Task: estimate the r2SCAN result for an O atom (bonded to 2 In and 1 Zn; 2.81 Å from the defect) at interstitial H (charge +1; as a hydroxyl; nearest metals Ga at 2.3 Å, Ga at 2.7 Å, Zn at 2.7 Å, In at 2.8 Å and Zn at 3.0 Å) in non-crystalline InGaZnO4 formed by cooling at 270 kelvin per picosecond (remark: such values missed their lab check; a learned potential made the glass).
Answer: quadrupole coupling C_Q of ¹⁷O 4.96 MHz and field-gradient asymmetry η 0.79